At the DFT (r2SCAN) level, hydrogen-occupied oxygen vacancy (one H) in amorphous InGaZnO$_{4}$ (charge +1, with H bonded to Zn at 1.87 Å, In at 1.87 Å, and 2.81 Å from the nearest O) (remark: a learned potential made the glass; this method's wavenumbers just missed their lab check) shows a largest harmonic wavenumber of the hydrogen vibrations of 1410 cm-1 and a net atomic charge of H from Bader analysis of -0.45 e.